Simulation summary

With HSE06 hybrid DFT, we obtain for trigonal Na9TaV2Te12 (P3m1) (remark: doubtful: the cell and its end members may not have kept one structure) a ΔE_mix vs. I-43m Na3VTe4 and I-43m Na3TaTe4 of 0.752 meV atom⁻¹.